Calculations on a neutral Mg interstitial in Mg2Cd3HgTe6 (P-4m2) (24-atom cell, from the pure elements) with r²SCAN (remark: doubtful) yield an E_f of -0.40 eV.